Computed values

1. SRO [P63mc], at 20 GPa: DFT-LDA electronic DOS in a window of about ±0.2 eV centered on the Fermi energy 0.667 states/eV per atom
2. AuH6InRb2 [I4/mmm]: TASK electronic DOS in a window of about ±0.2 eV centered on the Fermi energy 0.100 states/eV per atom